Calculated properties

4H-SiC, pair made of substitutional vanadium on the Si site and a native C interstitial, charge-state-specific ground-state geometry by HSE06 hybrid DFT (remark: the spin is unsure; not checked against measurements) => ε(+1/0) − E_VBM at ΔV/V = -1.5% (hydrostatic) 1.298 eV, ε(+1/0) − E_VBM at ΔV/V = +1.5% (hydrostatic) 1.244 eV, (+1/0) charge transition level above the VBM at +2% biaxial strain in the (001) plane 0.766 eV, (+1/0) charge transition level above the VBM at -1% strain under uniaxial stress along [100], most favorable defect orientation 1.178 eV, (+1/0) charge transition level above the VBM at +1% strain under uniaxial stress along [100], most favorable defect orientation 1.094 eV